1. Cu₂Al₂TeSe₃ (C2), H interstitial: HSE06 ε(+1/−1) − E_v 0.74 eV, E_c − ε(+1/−1) 1.35 eV
2. ScCrO3 (Pnma), (121) surface, ending in O over 2 O, O, O, Sc and Sc, from the bulk band edges: HSE06 CBM depth below vacuum 2.76 eV
3. Cd₂ZnTe₃ (cadmium zinc telluride) (Cc), Al on the Zn site: r²SCAN+rVV10 with HSE06 band edges ε(+1/0) − E_v 1.75 eV, E_c − ε(+1/0) 0.01 eV
4. Y₄.₅Zr₁.₅FeSb₂ (P6̄2m), random solid solution: r²SCAN+rVV10 E_form -0.58 eV atom⁻¹
5. SrAl₂GeO₆ (C2/c), Ni on the Al site: r²SCAN with HSE06 band edges luminescence band width at 300 K for capture of a hole by the defect with charge -1 0.71 eV
6. Sr₂Rh₃IrSb₄ (strontium rhodium iridium antimonide) (P4̄m2), (101) face, 2 Sr termination above IrSb and, on the other side, RhSb termination above RhSb and RhSb: r2SCAN average surface energy of the two slab faces 0.88 J/m^2, average isotropic surface stress (positive = tensile) 1.1 N/m
7. triple perovskite Ba₃CoNb₂O₉, (011̄2) face, a half layer of O termination above BaNbO, from the bulk band edges: r²SCAN+U valence band maximum below the vacuum level 5.13 eV
8. black P, Li interstitial, under the most favorable growth conditions for the defect: r²SCAN+rVV10 with HSE06 band edges defect formation energy at mid-gap 0.96 eV